Calculated properties

hexagonal BaGeSi3O9 [P-6c2], electron carriers
functional: r2SCAN with spin–orbit coupling
thermoelectric power at 600 K and a carrier density of 1e+18 cm⁻³: -505 uV/K
thermoelectric power at 600 K and a carrier density of 1e+19 cm⁻³: -309 uV/K
thermoelectric power at 600 K and a carrier density of 1e+20 cm⁻³: -132 uV/K